DFT results

Crystal, Symmetry, System, Theory, Remark, Result
triclinic C14H4N4F6, P-1, -, r2SCAN+rVV10, -, C 2p orbital occupancy per atom 2.4; occupied C 2p band center relative to the valence band maximum -5.19 eV; H 1s orbital occupancy per atom 0.7; occupied H 1s band center relative to the valence band maximum -5.39 eV; N 2p orbital occupancy per atom 3.5; occupied N 2p band center relative to the valence band maximum -3.35 eV
Sc2Co, I4/mcm, -, r2SCAN, -, theoretical energy band gap 0.00 eV
monoclinic Ba8Sn2Ge, C2/m, 119Sn Mössbauer resonance, r2SCAN, -, Sn Mössbauer shift δ (w.r.t. CaSnO3 or SnO2) 1.93 mm/s; QS(Sn) -0.61 mm/s; Sn-site Vzz 6.69 ×10²¹ V/m²; asymmetry parameter η of the Sn EFG tensor 0.77
monoclinic La3Pt4Cu2, C2/m, -, r2SCAN, -, elastic stiffness C46 9.2 GPa
monoclinic V3W2, C2/m, -, r2SCAN, -, volume-normalised absorption cross-section of a small spherical particle in water over 400–700 nm 11 μm²/μm³; volume-normalised absorption cross-section of a small spherical particle in water over 700–1350 nm 4.8 μm²/μm³
monoclinic Tl3PmBi2S6, C2/m, -, r2SCAN+rVV10, 4f levels left out, distance to the convex hull 0.0 meV atom⁻¹; density 7.03 g/cm^3; formation energy E_f calculated with spin–orbit coupling (SOC) -0.822 eV/atom
YRuB4, Pbam, -, r2SCAN, -, reflectivity at 450 nm 43 %; reflectivity at 550 nm 43 %; reflectivity at 633 nm 43 %; reflectivity at 650 nm 43 %
monoclinic AgNpBr5, C2/c, -, r2SCAN+rVV10 shifted to the HSE06 gap, -, n∞ 2.03; ε∞ 4.11; index of refraction at 589 nm 2.16; long-wavelength birefringence 0.083; birefringence (λ = 589 nm) 0.120; photon energy at which the direct absorption coefficient reaches 1 μm⁻¹ 2.48 eV
orthorhombic Fe5Co6Si, Immm, -, r2SCAN, -, volume scaling exponent of the magnetic moment 0.40; bulk modulus 202 GPa
trigonal NaAlVF6, P-31c, -, r2SCAN+U shifted to the HSE06 gap, -, n∞ 1.41; ε∞ 1.99; index of refraction at 589 nm 1.42; long-wavelength birefringence 0.014; birefringence (λ = 589 nm) 0.014; Abbe value 93
tetragonal Ag2CdTiS4, I-42m, -, r2SCAN, -, abs(CQ) for Ti 5.48 MHz; highest-frequency Ti NQR line 1.17 MHz; S-site Vzz 2.37 ×10²¹ V/m²; asymmetry parameter η of the S EFG tensor 0.24; abs(CQ) for S 3.98 MHz; highest-frequency S NQR line 2.01 MHz
Th6TcIn2, P-62m, -, r2SCAN, -, real permittivity ε′ at 633 nm -14; dielectric loss factor ε″ at 633 nm wavelength 27
monoclinic Y2Ni2Zn, C2/c, -, r2SCAN, -, heat of formation -0.42 eV/atom
tetragonal Ti5Co4Pt, P4/mmm, -, r2SCAN, -, minimum titanium–cobalt bond distance d_min 2.59 Å; minimum titanium–platinum bond distance d_min 2.73 Å
triclinic La3Fe, P-1, -, r2SCAN, -, bandwidth of hyperbolic dispersion 0.00 eV; average interband ε₂ between 800 and 2500 nm 39
monoclinic NaTiVO5, C2/c, -, r2SCAN, -, abs(CQ) for Ti 65.2 MHz; highest-frequency Ti NQR line 13.9 MHz; V-site Vzz -1.45 ×10²¹ V/m²; asymmetry parameter η of the V EFG tensor 0.89; abs(CQ) for V 1.82 MHz; highest-frequency V NQR line 0.357 MHz